Computed values

Q: What does DFT-r2SCAN give for CoS2 (Pa-3)?
A: The pressure coefficient of the highest-frequency mode is 2.1 cm-1/GPa, the mode gamma of the highest-energy phonon is 0.57, the minimum Grüneisen coefficient of vibrational modes with wavenumbers of at least 50 cm-1 is 0.32 and the bulk modulus is 117 GPa.
When it is measured, the bulk modulus is 118.3 GPa (cattierite, single crystal, linear P-V fit to 3.6 GPa, static compression).

Q: What does r2SCAN+U give for potassium hypochromate (Fmm2)?
A: The pressure coefficient of the highest-frequency mode is 4.3 cm-1/GPa, the mode gamma of the highest-energy phonon is 0.18, the minimum Grüneisen coefficient of vibrational modes with wavenumbers of at least 50 cm-1 is 0.16 and the bulk modulus is 34 GPa.